* amorphous InGaZnO4 (a-InGaZnO4), O atom (neighbours Zn at 2.09 Å (which has 3 O), In at 2.10 Å (6 O), In at 2.25 Å (5 O), In at 2.33 Å (6 O); 2.57 Å from the defect) at an O vacancy (charge 0; the missing O was bonded to 1 In, 1 Ga and 2 Zn; nearest metals Zn at 1.5 Å, Ga at 2.0 Å, Zn at 2.3 Å, In at 2.9 Å and Ga at 3.3 Å), 1 eV broadening, energy scale calibrated to ZnO's measured peak: LAK with a full core hole on r2SCAN geometries (remark: not checked against measurements; a learned potential made the glass) cross section at the 1st of 3 maxima in the O K-edge NEXAFS spectrum 0.95 Mb, O K-edge absorption cross section at the 2nd of 3 peaks 0.93 Mb, photoabsorption cross-section σ at the 3rd of 3 O K-edge peaks 0.57 Mb